Calculated properties

When Mg3Lu2ScN3O3 (C2/m) is calculated with r2SCAN, the incompressibility is 176 GPa.

We ran HSE06 on MoW2Mn6Si3 (C2/m) and found that its incompressibility is 295 GPa.

We ran PBEsol on Ca2LaYAg2Te6 (C2/m) and found that its incompressibility is 40 GPa.

We ran PET-OMat-S (machine-learned potential) on Fe7Si (I4/mmm) and found that its incompressibility is 156 GPa.

When TiPd4 (I4/m) is calculated with PET-MAD-S 1.6 (machine-learned potential), the incompressibility is 160 GPa.

When Sc3RhIn3Sn2 (P-62m) is calculated with PET-OMAD-S (machine-learned potential), the incompressibility is 79 GPa.

We ran PET-MAD-S 1.6 (machine-learned potential) on Sc4CSeS2 (Cmmm) and found that its incompressibility is 99 GPa.

When YLuGe2O7 (C2) is calculated with MACE-MPA-0 (machine-learned potential), the incompressibility is 126 GPa.

When LaScAl2 (P4/mmm) is calculated with PBEsol, the incompressibility is 65 GPa.

When LaCo2SiP (I4mm) is calculated with MACE-MPA-0 (machine-learned potential), the incompressibility is 115 GPa.

We ran PBEsol on CaNb2Ru3 (P4/mmm) and found that its incompressibility is 151 GPa.

We ran PBE0 on Ca2GeTe3 (Immm) and found that its incompressibility is 43 GPa.

When TiMoCoAl (F-43m) is calculated with HSE06 (remark: doubtful), the incompressibility is 170 GPa.

We ran r2SCAN on Ta8NiPt3 (P422) and found that its incompressibility is 245 GPa.

We ran PBEsol on silver antimony sulfide (Pnma) and found that its incompressibility is 43 GPa.

When ordered In0.6Al0.4P0.4As0.6 (Imm2) is calculated with PET-OMat-S+D3(BJ) (machine-learned potential), the incompressibility is 65 GPa.

When Zr3RuLiZn (I4/mmm) is calculated with PET-OMAD-S (machine-learned potential), the incompressibility is 106 GPa.

When Au2Ag3 (C2/m) is calculated with EAM (force field), the incompressibility is 129 GPa.

When CaLa2CBi (P4/mmm) is calculated with PET-OMat-S (machine-learned potential), the incompressibility is 52 GPa.

When BeZnCuGaS4 (I-4) is calculated with r2SCAN, the incompressibility is 88 GPa.

We ran EAM (force field) on Ag2CuAl2 (R3m) and found that its incompressibility is 105 GPa.

When CaPd3Au2 (R-3m) is calculated with PET-OMat-S (machine-learned potential), the incompressibility is 110 GPa.

When Y3Pd2Mg (P4/mmm) is calculated with r2SCAN, the incompressibility is 64 GPa.

When MoRh6Ga (P4/mmm) is calculated with PBEsol, the incompressibility is 274 GPa.